First-principles data

[r2SCAN with HSE06 band edges] monoclinic AlTaO4 (space group C2/m, #12), Ta-site vacancy, growth conditions most conducive to defect formation: formation energy with Fermi level at valence band top (charge +3) = 4.75 eV
[r2SCAN with HSE06 band edges] rhombohedral Ag3NSeO3 (space group R3c, #161), interstitial Ag, in equilibrium with the competing phases the host would decompose into: formation energy with Fermi level at valence band top (charge +1) = 0.07 eV
[r2SCAN with HSE06 band edges] orthorhombic perovskite SrZrO3 (space group Pnma, #62), substitutional Nb impurity at the Zr site, growth conditions most conducive to defect formation (remark: further charges may be stable): formation energy with Fermi level at valence band top (charge +1) = -4.04 eV, formation energy with Fermi level at valence band top (charge 0) = 0.47 eV, formation energy with Fermi level at valence band top (charge -1) = 5.26 eV, formation energy with Fermi level at valence band top (charge -2) = 10.37 eV
[r2SCAN with HSE06 band edges] cotunnite HfO2 (space group Pnma), C on O's site, site 4c at 0.48 0.25 0.84, in the growth that favours it most: formation energy with Fermi level at valence band top (charge +2) = -1.53 eV
[r2SCAN with HSE06 band edges] trigonal ScAlTeO6 (space group P-31c, #163), Sc antisite on the Al site, growth conditions most conducive to defect formation (remark: further charges may be stable): formation energy with Fermi level at valence band top (charge 0) = 0.96 eV
[r2SCAN with HSE06 band edges] Cs2UO2(P2O7) (space group Pmmn), V on U's site, in the growth that favours it most: formation energy with Fermi level at valence band top (charge 0) = 2.60 eV, formation energy with Fermi level at valence band top (charge -1) = 4.04 eV
[r2SCAN with HSE06 band edges] tetragonal Ba3In2O6 (space group I4/mmm, #139), Ba antisite on the In site, growth conditions most conducive to defect formation (remark: further charges may be stable): formation energy with Fermi level at valence band top (charge -1) = 2.94 eV
[r2SCAN with HSE06 band edges] Al2Se3 (space group Cc), Mn on Al's site, site 4a at 0 0.07 0, in the growth that favours it most: formation energy with Fermi level at valence band top (charge +1) = 0.62 eV, formation energy with Fermi level at valence band top (charge 0) = 0.80 eV, formation energy with Fermi level at valence band top (charge -1) = 1.43 eV
[r2SCAN with HSE06 band edges] corundum-type In2O3, substitutional C impurity at the O site, growth conditions most conducive to defect formation: formation energy with Fermi level at valence band top (charge +2) = -0.21 eV
[r2SCAN with HSE06 band edges] cubic perovskite BaZrO3, interstitial Ba, growth conditions most conducive to defect formation: formation energy with Fermi level at valence band top (charge +2) = -0.59 eV
[r2SCAN+rVV10 with HSE06 band edges] tetragonal AgCu2NbSe4 (space group P-42m, #111), substitutional Gd impurity at the Ag site, growth conditions most conducive to defect formation: formation energy with Fermi level at valence band top (charge +2) = 1.62 eV
[r2SCAN with HSE06 band edges] monoclinic TeSeO4 (space group Cc, #9), substitutional Sn impurity at the Te site, growth conditions most conducive to defect formation (remark: further charges may be stable): formation energy with Fermi level at valence band top (charge 0) = 1.15 eV
[r2SCAN+rVV10 with HSE06 band edges] anti-CdCl2-type Cs2O, interstitial Cu, growth conditions most conducive to defect formation: formation energy with Fermi level at valence band top (charge +3) = -1.17 eV, formation energy with Fermi level at valence band top (charge +2) = -1.15 eV
[r2SCAN with HSE06 band edges] cubic ordered GaAs0.875P0.125 (space group F-43m, #216), substitutional Mn impurity at the Ga site, 16e site at (0.13, 0.13, 0.13), most favorable growth conditions for the defect (remark: further charges may be stable): formation energy with Fermi level at valence band top (charge 0) = 1.18 eV, formation energy with Fermi level at valence band top (charge -1) = 1.45 eV
[r2SCAN+rVV10 with HSE06 band edges] monoclinic BaSn2O2(OH)2 (space group P21/m, #11), substitutional Cl impurity at the O site, defect on 2e at 0.53, 0.25, 0.36, at the chemical potentials of the phases the host would decompose to: formation energy with Fermi level at valence band top (charge +1) = 0.11 eV
[r2SCAN+rVV10 with HSE06 band edges] triclinic SrSbS2F (space group P-1, #2), substitutional O impurity at the F site, 2i site at (0.5, 0.25, 1.0), under the growth conditions most favorable for the defect: formation energy with Fermi level at valence band top (charge +2) = 0.33 eV
[r2SCAN with HSE06 band edges] wurtzite-derived Mg2SbN3, substitutional vanadium impurity at the Mg site, in equilibrium with the competing phases the host would decompose into (remark: further charges may be stable): formation energy with Fermi level at valence band top (charge +3) = -1.43 eV, formation energy with Fermi level at valence band top (charge +2) = -0.75 eV, formation energy with Fermi level at valence band top (charge +1) = 0.81 eV
[r2SCAN with HSE06 band edges] La3Mo4O16F (space group P-1), Nb on Mo's site, site 2i at 0.31 0.09 0.01, in the growth that favours it most (remark: further charges may be stable): formation energy with Fermi level at valence band top (charge 0) = 2.40 eV, formation energy with Fermi level at valence band top (charge -1) = 3.66 eV
[r2SCAN with HSE06 band edges] monoclinic BaV2TeO8 (space group P21/c, #14), substitutional Mo impurity at the vanadium site, 4e site at (0.49, 0.16, 0.41), most favorable growth conditions for the defect: formation energy with Fermi level at valence band top (charge +1) = -1.48 eV, formation energy with Fermi level at valence band top (charge 0) = 1.17 eV, formation energy with Fermi level at valence band top (charge -1) = 4.33 eV
[r2SCAN with HSE06 band edges] Ruddlesden-Popper Sr2HfO4, Hf antisite on the Sr site, growth conditions most conducive to defect formation (remark: further charges may be stable; The perfect crystal gains by a distortion that a defect or a carrier set off in another calculation, so it is probably unstable at 0 K, and these numbers are for the undistorted form; From another starting structure this defect rearranged the whole cell, so a lower form exists, its energies are upper limits, and its levels may be wrong): formation energy with Fermi level at valence band top (charge +1) = -1.74 eV
[r2SCAN with HSE06 band edges] t-AlF3, substitutional Si impurity at the Al site, 2c site at fractional coordinates (0.25, 0.25, 0.09), growth optimized for forming this defect: formation energy with Fermi level at valence band top (charge +1) = -5.19 eV, formation energy with Fermi level at valence band top (charge 0) = 3.38 eV, formation energy with Fermi level at valence band top (charge -1) = 10.79 eV
[r2SCAN with HSE06 band edges] benitoite-type BaSi4O9, interstitial Ba, growth conditions most conducive to defect formation (remark: further charges may be stable): formation energy with Fermi level at valence band top (charge +1) = 0.64 eV
[r2SCAN with HSE06 band edges] tetragonal K4Nb8SiO18(PO4)4 (space group P-4m2, #115), substitutional W impurity at the Nb site, lattice site 4j, frac. coords. 0.31 0 0.3, grown under conditions where the defect forms most readily (remark: further charges may be stable; By its imaginary polar vibration the perfect crystal would distort at 0 K, and these numbers are for the undistorted form): formation energy with Fermi level at valence band top (charge +1) = -2.84 eV
[r2SCAN with HSE06 band edges] spinel ZnIn2O4, In antisite on the Zn site, growth conditions most conducive to defect formation (remark: further charges may be stable; Its formation energy is below zero at every Fermi level, so either the crystal takes up this defect in bulk, or a competing phase that would limit it isn't listed): formation energy with Fermi level at valence band top (charge 0) = -0.18 eV